First-principles data

Cu₂C₅NH₄SCl (Pc) by r²SCAN => electrons per atom (filled shells, N 2p) 3.3, band centre from the valence band top (filled shells, N 2p) -5.77 eV, electrons per atom (filled shells, H 1s) 0.6, band centre from the valence band top (filled shells, H 1s) -7.27 eV, electrons per atom (filled shells, Cu 3d) 9.8, band centre from the valence band top (filled shells, Cu 3d) -1.62 eV
Cu1 In1 Rh1 Zn1 (F4̄3m) by r²SCAN => electrons per atom (filled shells, Rh 4d) 8.7, band centre from the Fermi level (filled shells, Rh 4d) -2.38 eV, electrons per atom (filled shells, Cu 3d) 9.8, band centre from the Fermi level (filled shells, Cu 3d) -3.37 eV, electrons per atom (filled shells, Zn 3d) 10, band centre from the Fermi level (filled shells, Zn 3d) -7.55 eV
In3 Mg3 Pd2 Rh1 (P6̄2m) by r²SCAN => electrons per atom (filled shells, Rh 4d) 8.6, band centre from the Fermi level (filled shells, Rh 4d) -2.32 eV, electrons per atom (filled shells, Pd 4d) 9.5, band centre from the Fermi level (filled shells, Pd 4d) -3.01 eV, electrons per atom (filled shells, In 5s) 1.3, band centre from the Fermi level (filled shells, In 5s) -5.88 eV
C20H20F6O4PS8 (P-1) by r2SCAN+rVV10 => electrons per atom (filled shells, O 2p) 4.0, band centre from the Fermi level (filled shells, O 2p) -6.52 eV, electrons per atom (filled shells, S 3p) 3.7, band centre from the Fermi level (filled shells, S 3p) -5.50 eV, electrons per atom (filled shells, F 2p) 5.4, band centre from the Fermi level (filled shells, F 2p) -6.68 eV
Ni1 P2 Ru1 Sc1 (I4̄m2) by r²SCAN => electrons per atom (filled shells, P 3p) 3.6, band centre from the Fermi level (filled shells, P 3p) -5.81 eV
Ca1 Ga1 O6 Te1 (P3̄1c) by r²SCAN => electrons per atom (filled shells, Te 5p) 1.2, band centre from the Fermi level (filled shells, Te 5p) -4.85 eV, electrons per atom (filled shells, O 2p) 5.0, band centre from the Fermi level (filled shells, O 2p) -2.11 eV
Fe13 Pb1 Pr6 (I4/mcm) by r²SCAN => electrons per atom (filled shells, Pb 6p) 3.1, band centre from the Fermi level (filled shells, Pb 6p) -1.74 eV
Rb2CdSnBr6 (R-3) by r2SCAN+rVV10 => electrons per atom (filled shells, Sn 5p) 1.5, electrons per atom (filled shells, Br 4p) 5.6, band centre from the valence band top (filled shells, Br 4p) -2.34 eV
Ag1 Ba1 Pd1 (P6̄m2) by r²SCAN => electrons per atom (filled shells, Ba 5p) 6.0, band centre from the Fermi level (filled shells, Ba 5p) -13.67 eV, electrons per atom (filled shells, Pd 4d) 9.7, band centre from the Fermi level (filled shells, Pd 4d) -2.11 eV, electrons per atom (filled shells, Ag 4d) 9.9, band centre from the Fermi level (filled shells, Ag 4d) -4.76 eV
Bi4 Pd4 Sr3 (Immm) by r2SCAN+rVV10 => electrons per atom (filled shells, Pd 4d) 9.5, band centre from the Fermi level (filled shells, Pd 4d) -2.86 eV, electrons per atom (filled shells, Bi 6s) 1.7, band centre from the Fermi level (filled shells, Bi 6s) -11.24 eV, electrons per atom (filled shells, Bi 6p) 3.9, band centre from the Fermi level (filled shells, Bi 6p) -2.75 eV
Gd(SH)S (P21/m) by r²SCAN => electrons per atom (filled shells, Gd 5d) 1.7, electrons per atom (filled shells, Gd 4f) 7.1, band centre from the valence band top (filled shells, Gd 4f) -4.10 eV, electrons per atom (filled shells, H 1s) 0.5, band centre from the valence band top (filled shells, H 1s) -4.99 eV, electrons per atom (filled shells, S 3p) 4.7
CsScGeTe3 (P21/m) by r2SCAN+rVV10 => electrons per atom (filled shells, Cs 5p) 6.0, band centre from the valence band top (filled shells, Cs 5p) -9.04 eV, electrons per atom (filled shells, Sc 3d) 1.7, band centre from the valence band top (filled shells, Sc 3d) -2.09 eV, electrons per atom (filled shells, Ge 4s) 1.7, band centre from the valence band top (filled shells, Ge 4s) -7.72 eV